DFT results

r²SCAN+rVV10 gives Cd4TeSe3 in P-43m a crystallographic density D_x of 5.65 g/cc, an energy relative to the most stable decomposition products of 11 meV atom⁻¹ and an atomisation energy per atom of 2.64 eV/atom.
r²SCAN gives BeSiS3 in P42/mcm, tetragonal a computed band gap E_g of 2.7 eV.